NaV2O4 [C2/c, #15] / r2SCAN+U / other spins edge below the valence band top 2.38 eV / other spins edge above the conduction band bottom 0.93 eV
fergusonite YbNbO4 / DFT-r2SCAN / other spins edge below the valence band top 0.27 eV / other spins edge above the conduction band bottom 2.91 eV